DFT results

free-standing Hf0.5Zr0.5O2 slab (parent phase: tetragonal P42/nmc, orientation: (100), cation layers: 8), indexing cell: 3.6 × 3.6 × 5.2 Å, cation order: alternating Hf/Zr planes, H2O coverage: 1 per 37 Å² cell on each face / r2SCAN+rVV10 (remark: not checked against measurements; it may have no barrier to the lower form; sensitive to the arrangement of H; only metastable) / cation layer 7–8 spacing change vs. bulk (layer 1 on the higher-E_vac side) -18.5 %
free-standing (011) slab of polar orthorhombic (Pca21) ZrO2 with 8 cation layers, polar c axis, F⁻ adsorption on the positive face and H⁺ adsorption on the negative face, 1 of each per 38 Å² surface cell / r2SCAN+rVV10 (remark: not checked against measurements) / relative change in interlayer spacing from the bulk value for cation layers 7 and 8 (layer 1 at the positive face of the polarisation) -9.7 %
free-standing (101) slab of polar orthorhombic (Pca21) HfO2 with 8 cation layers, polar axis along c, 1 NH3 adsorbed on each surface per 36 Å² cell / r2SCAN+rVV10 (remark: not checked against measurements; it may have no barrier to the lower form; only metastable) / relative change in interlayer spacing from the bulk value for cation layers 7 and 8 (layer 1 at the positive face of the polarisation) -7.4 %